First-principles data

low-density a-InGaZnO4 model with ρ = 5.24 g·cm⁻³, O atom (bonded to 2 In and 1 Zn; 2.82 Å from the defect) at interstitial H (charge +1; as a hydroxyl; nearest metals Ga at 2.5 Å, Zn at 2.7 Å, In at 2.9 Å, Ga at 3.0 Å and In at 3.0 Å) / LAK on r2SCAN geometries (remark: such values missed their lab check; a learned potential made the glass) / quadrupole coupling C_Q of ¹⁷O 4.48 MHz